First-principles data

RbKSe6At2 (R3) was studied in PBE0, where its calculated E$_{gap}$ equals 2.87 eV. Within HSE06, ordered In$_{0.4}$Al$_{0.6}$As$_{0.4}$Sb$_{0.6}$ (R3m) is found to have a calculated E$_{gap}$ of 0.95 eV. Within DSH+SOC, I2Br (C2) is found to have a calculated E$_{gap}$ of 1.94 eV. Co1 Fe3 Sn8 (P422) was studied in LDA+SOC (remark: doubtful), where its calculated E$_{gap}$ equals 0.00 eV. Within HSE12, Bi2 Cs2 Pb1 Sr1 (P$\bar{4}$m2) is found to have a calculated E$_{gap}$ of 0.00 eV. Cs2 Sn1 Sr1 Te4 (I$\bar{4}$2m) (using the Rb$_2$SrSnTe$_4$ cell parameters) was studied in HSE06, where its calculated E$_{gap}$ equals 1.94 eV. Within SCAN+rVV10, ordered Sn$_{0.5}$Ge$_{0.5}$S$_{0.25}$Se$_{0.75}$ (R3m) is found to have a calculated E$_{gap}$ of 0.25 eV. MgPt6Sn (P4/mmm) (on the lattice of MgPt6Al) was studied in MS2, where its calculated E$_{gap}$ equals 0.00 eV. Within TPSSh, BaHfV2O8 (P-3m1) (+1% biaxial strain in the (10-10) plane) is found to have a calculated E$_{gap}$ of 4.10 eV. Within r²SCANh+SOC, Ra2LuBiO6 (Fm-3m) is found to have a calculated E$_{gap}$ of 2.89 eV. TaNi2 (P6/mmm) (on the lattice of MoNi2) was studied in HSE06, where its calculated E$_{gap}$ equals 0.00 eV. wurtzite CdSe (P6$_3$mc) (under biaxial strain of +2% in the (10$\bar{1}$0) plane, other dimensions fixed) was studied in HSEsol, where its calculated E$_{gap}$ equals 1.33 eV. In experiments on unstrained CdSe (P63mc), the band gap is 1.7 eV (300 K). Cu3 Ru1 (P$\bar{6}$m2) was studied in vdW-DF-C09, where its calculated E$_{gap}$ equals 0.00 eV. Within HSE06, HfTi2Ga (P4/mmm) is found to have a calculated E$_{gap}$ of 0.00 eV. Within HSE06, Pd1 Rh2 Sb1 (I4/mmm) is found to have a calculated E$_{gap}$ of 0.00 eV. hexagonal close-packed Al (+0.8% axial strain in the [0001] direction) was studied in LDA (VWN), where its calculated E$_{gap}$ equals 0.00 eV. In the lab, unstrained Al (Fm-3m) shows a band gap of 0 eV (a metal, no gap).